Computed values

Within r2SCAN, NiRuMo (P2_1/m, No. 11) is found to have a shortest distance between two atoms of 2.533 Å. Within SevenNet-l3i5 (machine-learned potential), vanadium on the Hf site (4-fold site) in Ti6Hf2C5 (Cm, No. 8) (1 in 4) is found to have a substitution energy of 0.53 eV. Within optB88-vdW, the (110) facet of ZnPt2Si2 (C2/m, No. 12) (4.1 Å film) (remark: doubtful: it includes the strain energy of another functional's geometry) is found to have a surface energy of 1.50 J/m2. Within r2SCAN, a neutral Ti vacancy (site 1 of 3) in Ti5Ru2C3 (R-3m) (40-atom cell) is found to have a density of states within about 0.4 eV of the Fermi level of 0.526 states/eV per atom. Al_{Mo} in a sheet of MoTe2 (1 in 12) was studied in PBEsol (remark: doubtful), where its work function equals 4.72 eV. Within vdW-DF2, the (010) facet of CoAsS (Pmn2_1, No. 31) (9.1 Å film) is found to have a work function of 4.63 eV. Within LDA+U, the (11-20) facet of OsCoF6 (R-3, No. 148) (5.2 Å film) is found to have an electron affinity of 6.80 eV. Al4NiPt2Cu (Pmmm, No. 47) was studied in r2SCAN, where its density equals 9.633 g/cm³, its mean distance to the nearest neighbour equals 2.557 Å, its lattice constant a equals 3.000 Å, its lattice constant b equals 5.924 Å, its lattice constant c equals 6.016 Å and its mean distance from Pt to its 8 nearest neighbours equals 2.638 Å.